First-principles data

Ag2Cr3TaS8 [Pm, monoclinic] was studied in DFT (r2SCAN), where its magnetic moment equals 0.00 μB per atom.
AgSeO4 [P-1] was studied in DFT (r2SCAN), where its magnetic moment equals 0.00 μB per atom.
VMoCr2 [Fm-3m, cubic] was studied in DFT (r2SCAN), where its magnetic moment equals 0.17 μB per atom.
Na2NpGeO6 [P42/m] was studied in r2SCAN+U, where its magnetic moment equals 0.10 μB per atom.
Within DFT (r2SCAN), SrMn2P2 [I4/mmm, tetragonal] is found to have a magnetic moment of 0.00 μB per atom.
Within DFT (r2SCAN), Y2FeNi3Ge4 [P-4m2, tetragonal] is found to have a magnetic moment of 0.00 μB per atom.
Within DFT (r2SCAN), MgVTeO6 [P-31c, trigonal] is found to have a magnetic moment of 0.11 μB per atom.
Within r2SCAN+U+rVV10, KMgCo2Cl8 [P-1] is found to have a magnetic moment of 0.00 μB per atom.
Na3MnIn3Br8 [R-3m, rhombohedral] was studied in r2SCAN+U+rVV10, where its magnetic moment equals 0.00 μB per atom.
Within DFT (r2SCAN), AuRhF5 [C2/c, monoclinic] is found to have a magnetic moment of 0.14 μB per atom.
Within DFT (r2SCAN), Y3Fe2Ru4 [P-1] is found to have a magnetic moment of 0.67 μB per atom.
Within DFT (r2SCAN), UHSe [P-6m2, hexagonal] is found to have a magnetic moment of 1.00 μB per atom.
Na3ScU2S6 [C2/m, monoclinic] was studied in DFT (r2SCAN), where its magnetic moment equals 0.50 μB per atom.
Within DFT (r2SCAN), Sc6Cu2Ge [Immm, orthorhombic] is found to have a magnetic moment of 0.00 μB per atom.
KCu4F8 [C2/m, monoclinic] was studied in DFT (r2SCAN), where its magnetic moment equals 0.23 μB per atom.
Mn2AsPO7 [Cm] was studied in r2SCAN+U, where its magnetic moment equals 0.00 μB per atom.
LaY11 [P6/mmm, hexagonal] was studied in DFT (r2SCAN), where its magnetic moment equals 0.00 μB per atom.
Within DFT (r2SCAN), PuFeH4 [Cmcm, orthorhombic] is found to have a magnetic moment of 0.00 μB per atom.
Within r2SCAN+rVV10, Na3USn2Se6 [C2/m, monoclinic] is found to have a magnetic moment of 0.00 μB per atom.
CoMnV4O12 [P1, triclinic] was studied in r2SCAN+U, where its magnetic moment equals 0.44 μB per atom.
Within DFT (r2SCAN), CaCrCoP2 [I-4m2] is found to have a magnetic moment of 0.00 μB per atom.
Within DFT (r2SCAN), Rb2CoNp3O12 [R-3m, rhombohedral] is found to have a magnetic moment of 0.11 μB per atom.
Within DFT (r2SCAN), V5Ga2Ge [I4/mcm, tetragonal] is found to have a magnetic moment of 0.00 μB per atom.
Tl2UPuS4 [P2/m, monoclinic] was studied in r2SCAN+rVV10, where its magnetic moment equals 0.00 μB per atom.
RbAgYBr6 [C2] was studied in r2SCAN+rVV10, where its magnetic moment equals 0.00 μB per atom.
Within r2SCAN+U, Fr2NaFeF6 [Fm-3m, cubic] is found to have a magnetic moment of 0.00 μB per atom.
Cr5Ge3 [I4/mcm, tetragonal] was studied in DFT (r2SCAN), where its magnetic moment equals 0.00 μB per atom.
Ag2PO4 [Fddd] was studied in DFT (r2SCAN), where its magnetic moment equals 0.14 μB per atom.
TiNi15Sb4 [P4/mmm] was studied in DFT (r2SCAN), where its magnetic moment equals 0.04 μB per atom.
Ba5Eu [Cmmm, orthorhombic] was studied in DFT (r2SCAN), where its magnetic moment equals 1.39 μB per atom.
Cs2OsCl5F [I4mm, tetragonal] was studied in r2SCAN+rVV10, where its magnetic moment equals 0.00 μB per atom.
Cs4PuF7 [C2/m, monoclinic] was studied in r2SCAN+U, where its magnetic moment equals 0.42 μB per atom.